Task: estimate the scalar-relativistic ωB97M-V result for a two-atom system of uncharged Mo and Ba in free space (lowest-energy spin-unrestricted solution found) (remark: unlike r2SCAN's).
Answer: net unpaired electron count at an internuclear distance of 0.5 Å 0.00, net unpaired electron count at an internuclear distance of 1.2 Å 0.00, net unpaired electron count at an internuclear distance of 1.5 Å 2, net unpaired electron count at an internuclear distance of 1.6 Å 2, net unpaired electron count at an internuclear distance of 1.8 Å 2 and net unpaired electron count at an internuclear distance of 2 Å 2

Q: What does HSE06 give for a carbon-on-nitrogen substitution (CN) in wurtzite AlN in P6<sub>3</sub>mc (charge +1, spin 1, about C1 symmetry, nucleus: Al with 3 N at 1.84 to 1.87 Å and 1 C at 2.04 Å, 2.04 Å from the atom with the most spin)?
A: The ²⁷Al nuclear quadrupole coupling constant (NQCC) is 10.3 MHz, the asymmetry parameter of the electric-field-gradient (EFG) tensor is 0.43, the spin density integrated over the atom's Voronoi cell is 0.052 electrons, the l = 0 projected spin population in the atom's PAW sphere is -0.001 electrons, the atomic p spin population ρ<sub>p</sub> (PAW sphere) is 0.021 electrons and the d-orbital spin population in the atom's PAW sphere is 0.016 electrons.

Q: What does HSE06 give for a titanium-on-aluminum substitution (TiAl) in AlIn<sub>3</sub>As<sub>4</sub> in P-43m (chemically ordered alloy, elemental reservoirs (Δμ<sub>i</sub> = 0 for all species)) (remark: a hybrid suits this metal reservoir poorly; not checked against measurements)?
A: The formation energy ΔE<sub>f</sub> with the Fermi level at the center of the bandgap is 0.37 eV, the most stable charge state with the Fermi level at midgap is 0.00 e, the formation energy in the +1 charge state with the Fermi level at the valence band maximum is -0.10 eV and the formation energy in the 0 charge state with the Fermi level at the valence band maximum is 0.37 eV.

Task: estimate the HSE06 ΔSCF result for the mean line of the regular N atoms inside the GaN in a stack of SiO<sub>2</sub>/GaN (polar faces) (remark: one small model of the interface).
Answer: N 1s binding energy relative to the GaN VBM, calibrated to one measured peak 395.29 eV

Q: What does HSEsol give for the vacancy–hydrogen complex (V<sub>C</sub>–H<sub>i</sub>) in cubic diamond (C) (charge-state-specific ground-state geometry)?
A: The lowest principal value of the force dipole tensor at defect charge q = +1, Fermi level at the top of the valence band (positive when it dilates the crystal) is 0.2 eV, the intermediate principal double-force moment of the defect (elastic dipole, positive = expansive), charge +1, Fermi level at the top of the valence band is 0.2 eV and the P<sub>max</sub>(q = +1, E<sub>F</sub> = E<sub>VBM</sub>), largest eigenvalue of the elastic dipole tensor (positive = expansion) is 17.9 eV.

Task: estimate the PBEsol + Landauer transport result for the N-doped Σ9 (221)[1-10] symmetric tilt grain boundary in fcc Ir (interstitial site, solute coverage 2.25 atoms/nm²) (remark: the same calculation in r2SCAN missed its lab check on pure metals' clean boundaries; may not be converged).
Answer: increase in resistance-area product over the clean boundary 0.051 fΩ m², RA product 0.661 fΩ m², electron reflection coefficient R (mean) 56.6 % and area-normalized Landauer conductance 0.8569 ×10¹⁵ S/m²

Task: estimate the r²SCAN-D4//ωB97X-D3(BJ) result for the electron-induced loss of a singly charged chlorine cation from gas-phase MoCl<sub>2</sub>(CO)<sub>3</sub> leaving neutral MoCl(CO)<sub>3</sub> and 2 free electrons (remark: not checked against measurements; a ground state's spin is unsure).
Answer: reaction threshold energy from thermochemistry at 0 K 16.14 eV

Q: What does optB88-vdW on rev-vdW-DF2 geometries give for an ordered monolayer of the carboxylic acid C11H5F17O2 (R-COOH → RCOO* + ½ H2, R = 1H,1H,2H,2H-perfluorodecyl) on clean TiN(100) (remark: not checked against measurements; a small difference, which magnifies errors)?
A: The grafting energy per additional molecule between grafting densities of 2.80 and 3.20 nm⁻² (negative = favourable) is -3.6 eV and the grafting energy per additional molecule between grafting densities of 3.20 and 3.74 nm⁻² (negative = favourable) is -3.7 eV.

Q: What does rev-vdW-DF2 give for the MoO(OH)/Mo(321) adsorption system?
A: The adsorbate net charge from Bader charge analysis is -1.09 e, the work function change upon adsorption at one adsorbate per 1.11 nm² is -0.15 eV and the upper end of the adsorbate's harmonic vibrational spectrum is 3548 cm⁻¹.

Task: estimate the r²SCAN with spin–orbit coupling + Boltzmann transport result for Cu<sub>3</sub>Pt in Pm-3m (remark: the same calculation in r2SCAN missed its lab check).
Answer: intrinsic (phonon-limited) resistivity ρ at 295 K 4.05 uOhm cm, intrinsic (phonon-limited) resistivity ρ at 373 K 5.08 uOhm cm and intrinsic (phonon-limited) resistivity ρ at 673 K 8.82 uOhm cm

Task: estimate the RPBE-D3//r²SCAN+rVV10 result for SiF<sub>2</sub> adsorbed on Si(100)-(2×1) with one OH and one H per dimer, all OH on the same side of the row (coverage 0.85 per nm², reacted: SiOHF2 (with OH from the surface, on Si)) (remark: not checked against measurements; other products may be lower).
Answer: reactive adsorption energy E<sub>ads</sub> vs. gas-phase adsorbate (more negative = stronger binding) -2.21 eV

Q: What does HSE06 give for the vacancy–hydrogen complex (V<sub>N</sub>–H<sub>i</sub>) in wurtzite GaN in P6<sub>3</sub>mc (charge +1, spin 1/2, about Cs symmetry, nucleus: N with 4 Ga at 1.90 to 1.95 Å, 4.76 Å from the atom with the most spin) (remark: this charge is never the stable one)?
A: The atomic p spin population ρ<sub>p</sub> (PAW sphere) is 0.017 electrons.

Task: estimate the one-shot HSE06 on r²SCAN+rVV10 orbitals and geometries result for a free-standing (111) film of 5 cation layers cut from cubic P-43m HfO2 (at +3% biaxial strain, bare, held to its symmetry) (remark: not checked against measurements; keeps its phase only while its symmetry is held; the k-mesh can miss a band edge).
Answer: bulk-based EA of the positively polarized surface 2.14 eV and electron affinity from the bulk CBM at the negative polar surface 2.10 eV

Task: estimate the ωB97X-D3(BJ) result for gaseous InH2Br⁺ (doublet, cation of: bromodihydridoindium).
Answer: harmonic wave number ν̃ of vibration 1 of 6 in order of increasing energy 130 cm⁻¹, harmonic wave number ν̃ of vibration 2 of 6 in order of increasing energy 256 cm⁻¹, harmonic wave number ν̃ of vibration 3 of 6 in order of increasing energy 612 cm⁻¹, harmonic wave number ν̃ of vibration 4 of 6 in order of increasing energy 626 cm⁻¹, harmonic wave number ν̃ of vibration 5 of 6 in order of increasing energy 2009 cm⁻¹ and harmonic wave number ν̃ of vibration 6 of 6 in order of increasing energy 2059 cm⁻¹

Task: estimate the optB88-vdW//rev-vdW-DF2 result for the reaction Al(Me-amd)(CH3)* → Al(Me-amd)* + CH3* on Al/Sc-terminated Al3Sc(111) (Me-amd: N,N'-dimethylacetamidinate) (remark: this method puts whole depositions too far uphill).
Answer: ΔE of reaction with adsorbates at infinite separation 0.41 eV

Q: What does RPBE give for lattice diffusion of Mn in fcc Cu (remark: the same calculation in r2SCAN missed its lab check)?
A: The activation energy for diffusion (including any defect formation energy) is 1.65 eV.

Q: What does ωB97M-V//ωB97X-D3(BJ) give for the gas-phase dissociation C2H5F⁺ → C2H5 + F⁺ (parent molecule: fluoroethane) (remark: not checked against measurements)?
A: The dissociation energy at 0 K is 10.93 eV.

Q: What does PBEsol + defect scattering theory give for a vacancy on the aluminum sublattice (VAl) in Al<sub>3</sub>Ni<sub>2</sub> in P-3m1 (Al site, Wyckoff position 2d) (remark: not checked against measurements)?
A: The Tr(Δρ<sub>0</sub>)/(3c) (c → 0) is 14.5 μΩ cm per at.%.

Task: estimate the PBE0-D3(BJ)//ωB97X-D3(BJ) result for the gas-phase dissociative electron attachment e⁻ + TiCl3(StBu) → TiCl3 + StBu⁻ (remark: not checked against measurements).
Answer: reaction threshold energy from thermochemistry at 0 K 0.79 eV

Task: estimate the r²SCAN+rVV10 result for the etch step HCl(g) → Cl (on 1 Ti) + H (on 1 O) (HCl splitting its H-Cl bond, starting over Ti and O) on fluorinated anatase TiO2(001), with 4.7 terminal F per nm² (surface area of 1.28 nm² per cell).
Answer: ZPE correction to the activation energy from the adsorbed state -0.06 eV, zero-point vibrational energy correction to the TS energy, with separated reactants as the zero of energy -0.01 eV, ΔZPE_ads (before reaction) 0.05 eV and zero-point contribution to the reaction energy, referenced to the separated reactants and taken to the product 0.11 eV

Q: What does rev-vdW-DF2 on r²SCAN+rVV10 geometries give for the reaction Si-O + HCl → Si-Cl + H-O of one molecule with one Si-O bond in phosphosilicate glass with one P to eight Si (modelled as Si32P4O74) (at one 1.62 Å bond picked as typical, with the attacked Si bonded to 4 O, and the leaving O to 2 Si at an angle of 141° to the bond) (remark: the same calculation in r2SCAN+rVV10 missed its lab check on reaction energies; the glass is a bond-switching model; other bonds change too)?
A: The E(product) − E(empty glass) − E(free molecule) is 0.99 eV.

Task: estimate the r²SCAN+rVV10 on r²SCAN geometries result for Ga interstitial in hydrogenated amorphous silicon carbonitride (a-SiCN:H, 21 at.% H) (charge state q = +3, electron chemical potential at midgap, average over the cells' most stable sites) (remark: not checked against measurements; the glass is a bond-switching model; the guest binds to a flaw of the glass in some cells; the glass settled further in some cells).
Answer: solution energy relative to bulk Ga 2.59 eV and solution energy relative to a free Ga atom -0.44 eV

Q: What does rev-vdW-DF2//r²SCAN+rVV10 give for tricarbonyl(trimethylenemethane)ruthenium adsorbed on a full inhibitor layer of methanesulfonic acid (bound by MeSO3H + NH2* → CH3SO3* + NH3; 3.4 per nm²) on amorphous Si<sub>3</sub>N<sub>4</sub> surface with 4.3 NH<sub>2</sub> nm⁻² and 4.3 NH nm⁻² (A = 1.16 nm² per cell) (remark: not checked against measurements; one patch of a glass that a learned potential made; the slab has a lower form)?
A: The adsorption energy of the intact molecule, negative when bound is -0.54 eV.

Task: estimate the HISS result for a near-interface V_Si in the Si(001)/SiO<sub>2</sub> system, interface model 3 (Si region, 3.3 Å from interface no. 2, 4 Si in the site's first coordination shell, ε<sub>F</sub> at the Si valence band top, atoms exchanged with elemental Si) (remark: one site in one model; a nearby site is lower; a lower state of another sort isn't counted; includes a wider rearrangement of the stack; the defect moves or rebonds away from this site; not checked against measurements).
Answer: formation energy of the defect with charge q = 0 3.85 eV

Q: What does rev-vdW-DF2//r²SCAN+rVV10 give for the reaction Br* + H* → HBr(g) (recombinative desorption) at an atom of a step's edge and the lower terrace's nearest (Si-Br and C-H) on otherwise hydrogen-terminated 4H-SiC(000-1) surface with steps one bilayer high (A = 2.62 nm² per surface cell) (remark: r2SCAN+rVV10 missed its lab check on barriers; a spin crossing wasn't calculated; other bonds change too)?
A: The reverse activation barrier measured from the adsorbed final state is 0.22 eV and the overall activation energy, largest rise from any state to a later one, with desorption included is 4.43 eV.

Q: What does PBE0-D3(BJ)//ωB97X-D3(BJ) give for the vapor-phase elimination of atomic F from WH<sub>2</sub>F to give WH<sub>2</sub> (remark: not checked against measurements)?
A: The bond cleavage energy at 0 K is 5.67 eV.

Q: What does PBEsol ΔSCF on r²SCAN+rVV10 geometries give for a surface Ni atom (bonded to 4 Si, and to C of the adsorbate; level with the adsorbate-free surface's top heavy atom) beside reacted CF3COOH (split into OH (on Si) and C2F3O (on Ni and Si)) on bare NiSi(010), in the setting Pnma, whose b is the shortest axis (coverage 0.89 per nm²) (remark: its lab check passed, but had no case like this; the thin slab distorts; the surface is metastable, as it has a lower form; its calibration, in a metal, may not carry over; other products may be lower)?
A: The BE(Ni 2p3/2) relative to the Fermi edge with single-line experimental calibration is 852.99 eV.

Task: estimate the r²SCAN+rVV10 result for ZrO<sub>2</sub> (polar orthorhombic, Pca2_1) with Sc on 6.25% of cation sites and O-site vacancies of which 1.56% of O sites are compensating and 1.56% uncompensated (stress-free, one Zr<sub>30</sub>Sc<sub>2</sub>O<sub>62</sub> SQS, homogeneous ferroelectric reversal along the tetragonal-mediated path) (remark: this method missed its lab check; real films switch at far lower fields).
Answer: intrinsic coercive field from max. dE/dP along the path, forward switching 8.4 MV/cm and backward intrinsic coercive field (maximum-slope estimate from the switching path) 7.7 MV/cm

Task: estimate the HSE06 result for wurtzite-structure GaN containing 8.33 at.% calcium and 8.33 at.% silicon relative to total cations (zero stress, one Ga<sub>40</sub>Ca<sub>4</sub>Si<sub>4</sub>N<sub>48</sub> special quasirandom structure (SQS)) (remark: not checked against measurements).
Answer: piezoelectric coupling coefficient k<sub>t</sub>^2 1.8 %

Q: What does ωB97M-V without VV10//ωB97X-D3(BJ) give for gaseous RhMe2 (name: dimethylrhodium) (remark: not checked against measurements)?
A: The average static electronic dipole polarizability is 10.1 Å3.

Task: estimate the r2SCAN result for orthorhombic Pca2_1 ZrO<sub>2</sub> with La and Y on 3.12% and 3.12% of the cation sites and compensating V_O on 1.56% of the O sites (zero stress, one Zr<sub>30</sub>LaYO<sub>63</sub> special quasirandom structure (SQS)) (remark: not checked against measurements).
Answer: a-axis lattice constant 5.303 Å, unit-cell edge b 5.089 Å and lattice constant c 5.131 Å

Q: What does r²SCAN + dilute-defect thermodynamics give for a vacancy on the nickel sublattice (VNi) in Ni<sub>3</sub>Si in Pm-3m (remark: this method missed its lab check on diffusion in compounds; uses lower magnetic states in which it wasn't relaxed)?
A: The effective formation energy at 300 °C in the stoichiometric crystal is 1.47 eV, the apparent activation energy of defect formation at 300 °C for a 0.2 at.% Ni excess is 1.72 eV and the apparent activation energy of defect formation at 300 °C for a 0.2 at.% Si excess is 1.22 eV.